{"compound": "silicon pyrophosphate (SiP2O7)", "space_group": "P-1", "method": "HSE06", "calculated band gap [eV]": 7.84}
{"compound": "Cu2ZrRuO6", "space_group": "P2/m", "method": "r²SCAN", "calculated band gap [eV]": 0.00}
{"compound": "NbMn4Ga2C3", "space_group": "R-3m", "method": "r²SCAN", "calculated band gap [eV]": 0.00}
{"compound": "Fe2GeO5", "space_group": "Pmc21", "method": "HSE06", "calculated band gap [eV]": 4.08}
{"compound": "Nb7Fe8Sb8", "space_group": "F-43m", "method": "r²SCAN", "calculated band gap [eV]": 0.00}
{"compound": "BeMn4SiB4PoO12", "space_group": "I-4", "method": "r2SCAN+U", "calculated band gap [eV]": 3.54}
{"compound": "magnesium aluminum oxide (MgAl2O4)", "space_group": "I-4", "method": "DD-r2SCANH", "calculated band gap [eV]": 8.26}
{"compound": "α-stannous oxide", "space_group": "P4/nmm", "system": "no spin", "method": "r²SCAN", "calculated band gap [eV]": 0.37, "experimental value": "SnO (P4/nmm): band gap = 0.7 eV (indirect, optical absorption)"}